DFT results

Compound  Case  Functional  Remark  Result
normal-density amorphous SiO₂ generated by bond switching  reaction Si-O + NH3 → Si-NH2 + H-O of one molecule with one Si-O bond, attack at the Si of one SiO4 unit, 1.61 Å bond taken as typical, leaving O shared by 2 Si with a bridging angle of 146°  r2SCAN+rVV10  barely checked against measurements; the glass is a bond-switching model; probably about 0.2 eV too low, to judge by coupled cluster on molecules  reaction barrier measured from the free molecule and the empty glass 1.83 eV
clean (0001) surface of ruthenium  reaction Ru(tmm)(CO)3 → Ru(tmm)(CO)2* + CO* (Ru(tmm)(CO)3 = tricarbonyl(trimethylenemethane)ruthenium) at a full inhibitor layer of 1-hexyne (bound by BuCCH → C6H9* + ½ H2; 6.3 per nm²), slab cell with a surface area of 1.57 nm²  optB88-vdW//r2SCAN+rVV10  not checked against measurements; from a constrained structure, not a true saddle  apparent barrier (transition state vs. separated reactants) 7.37 eV; activation energy Ea referenced to the adsorbed state 7.87 eV; ΔETS, inhibited minus uninhibited surface, each at its best site 10.52 eV